First-principles data

Calculations on the gas-phase dissociative ionization e⁻ + HfF2(OH)2 → HfF2(OH) + OH⁺ + 2 e⁻ with CCSD(T)//ωB97X-D3(BJ) (remark: not checked against measurements) yield a thermochemical onset at 0 K of 18.69 eV.
Calculations on wurtzite GaN with Zn on 8.33% of the cation sites and Ti on 8.33% of the cation sites ((0001) film at -2% biaxial strain, one quasi-random Ga40Zn4Ti4N48 cell) with r²SCAN (remark: not checked against measurements) yield a longitudinal sound velocity v33^D of 8.11 km/s.
Calculations on the surface reaction Al(CH3)3Cl_ads → Al(CH3)2Cl_ads + CH3_ads over Mo(111) with r2SCAN+rVV10//rev-vdW-DF2 (remark: this method puts whole depositions too far uphill) yield a ΔEr (each adsorbed species calculated separately) of -1.73 eV.
Calculations on a surface Au atom (bonded to 9 Au; level with the surface's top heavy atom; one of 16 alike) of clean (111) surface of gold with PBEsol ΔSCF on r2SCAN+rVV10 geometries (remark: the real surface's full reconstruction is left out) yield an Au 4f7/2 core-level binding energy (CLBE, Fermi-level reference, aligned to one measured peak) of 83.51 eV and an Au 4f7/2 BE shift from the substrate signal of -0.43 eV.
With RPBE//rev-vdW-DF2, we obtain for the reaction CO2* → CO* + O* on Al/Ni-terminated NiAl(110) an ETS relative to the gas-phase reactant of 0.78 eV.
Calculations on a free-standing (0001) slab, 2.98 nm thick, of tungsten carbide (P-6m2) (thickness 21 atomic layers, two W-terminated surfaces, T = 300 K, I ∥ [1-100]) with RPBE on rescaled r2SCAN geometries (remark: not checked against measurements) yield a G_ball/W of 12.1 G₀/nm, a ballistic conductance per unit cross-sectional area of 0.312 ×10¹⁵ S/m², an area-normalized ballistic conductance relative to bulk of 1.14 and a CRTA conductivity divided by the bulk value at identical τ of 1.10.
With PBE0-D3(BJ)//ωB97X-D3(BJ), we obtain for the gas-phase EI fragmentation pathway GeH(NH2)3 + e⁻ → Ge(NH2)3 + H⁺ + 2e⁻ (remark: not checked against measurements) a thermochemical onset at 0 K of 16.91 eV.
Calculations on a Cl atom (bonded to Si; one of 2 alike) of intact adsorbed SiHCl3 on bare non-crystalline InGaZnO4 (θ = 0.86 nm⁻²) with HSE06 ΔSCF on r2SCAN+rVV10 geometries (remark: its lab check passed, but had no case like this; one small patch, and a learned potential made the glass; partly dissociated, with a bond stretched by over 18%; at best metastable, as a reacted form is lower) yield an EB(Cl 2p3/2) (adsorbate-free surface E_vac = 0, calibrated to one experimental line) of 205.83 eV.